Tl₂ZnGeTe₄ (I4̄2m) by r2SCAN+rVV10 -> VBM-referenced center of mass of the occupied Ge 4s partial DOS -9.28 eV, occupation n_4p per Ge atom 2.5, occupation n_5s per Te atom 1.8, VBM-referenced center of mass of the occupied Te 5s partial DOS -10.82 eV, occupation n_5p per Te atom 4.4, VBM-referenced center of mass of the occupied Te 5p partial DOS -2.23 eV
SrSnB₁₂ (Fm3̄m) by r²SCAN -> Bader volume averaged over Sr sites 16.7 Å^3, Bader volume averaged over Sn sites 19.8 Å^3, Bader volume averaged over B sites 9.2 Å^3